Simulation summary

Q: What does MACE-MPA-0 (machine-learned potential) give for orthorhombic RhCo3Ni (Imm2, No. 44)?
A: The mean atomic volume is 11.8 Å³ per atom.